* tetragonal AgCuZnSiS4 (I-4, #82): hybrid DFT (HSE06) volume 19.6 Å³/atom
* monoclinic Cd3ZnSe3Te (Pm, #6), -2.4% biaxial strain in the (010) plane: DFT (r2SCAN) (remark: without LO-TO splitting) maximum zone-center phonon frequency (no LO-TO splitting) 220 cm-1